DFT results

DFT-PBEsol predicts that the (100) surface of TaCoNi2 in I-4m2, no. 119 (5.4 Å thick film) has a surface energy γ of 3.12 J m⁻². DFT-HSE06 predicts that the (11-20) surface of SrPdAs in P63/mmc (8.5 Å film) (remark: doubtful: it includes the strain energy of another functional's geometry) has a surface energy γ of 1.00 J m⁻². PET-MAD-S 1.6 (machine-learned potential) predicts that the (001) surface of IrGe4 in Ccce (8.5 Å film) has a surface energy γ of 1.15 J m⁻². PBEsol+U gives the (100) surface of CuZrF6 in C2/m, no. 12 (8.6 Å thick film) (remark: doubtful: it includes the strain energy of another functional's geometry) a surface energy γ of 0.75 J m⁻². MACE-MPA-0 (machine-learned potential) gives the (001) surface of PbO in P212121 (13.0 Å film) a surface energy γ of 0.22 J m⁻². DFT-PBEsol gives the (100) surface of LaRhPdSbAs in P4/nmm, no. 129 (13.4 Å thick film) a surface energy γ of 1.16 J m⁻². DFT-PBEsol gives the (110) surface of CuSbS2 in C2/c, no. 15 (9.8 Å thick film) (remark: doubtful: the cells may differ in a second way, such as a distortion that only some of them made, so their differences needn't come from the stated change) a surface energy γ of 0.05 J m⁻². vdW-DF2 predicts that the (100) surface of FeRh2Pt in I-4m2, no. 119 (5.7 Å thick film) (remark: doubtful: it includes the strain energy of another functional's geometry) has a surface energy γ of 1.66 J m⁻². OFR2 gives the (100) surface of Pd2NiAu3Sn6 in C2/m, no. 12 (10.8 Å thick film) (remark: doubtful: it includes the strain energy of another functional's geometry) a surface energy γ of 0.87 J m⁻². DFT-PBEsol predicts that the (110) surface of VMn2As in Fm-3m, no. 225 (4.0 Å thick film) (remark: doubtful) has a surface energy γ of 2.06 J m⁻². BEEF-vdW gives the (110) surface of Ti2Ga3 in P4/m, no. 83 (8.8 Å thick film) (remark: doubtful: it includes the strain energy of another functional's geometry) a surface energy γ of 1.94 J m⁻². DFT-r2SCAN predicts that the (10-10) surface of GaAl2P3 in P31m, no. 157 (17.3 Å thick film) has a surface energy γ of 0.87 J m⁻². SevenNet-0 (machine-learned potential) predicts that the (010) surface of monoclinic La2MnNiO6 (5.4 Å thick film) has a surface energy γ of 0.98 J m⁻². vdW-DF3-opt2 gives the (11-20) surface of Sc4InSnC2 in P-6m2, no. 187 (5.0 Å thick film) (remark: doubtful: it includes the strain energy of another functional's geometry) a surface energy γ of 1.67 J m⁻². LDA (VWN) predicts that the (010) surface of MoRuAl4 in Cmmm (8.5 Å film) (remark: doubtful: it includes the strain energy of another functional's geometry) has a surface energy γ of 1.14 J m⁻². BEEF-vdW gives the (001) surface of Sc2Ni6Si in C2/m (10.7 Å film) (remark: doubtful: it includes the strain energy of another functional's geometry) a surface energy γ of 1.53 J m⁻².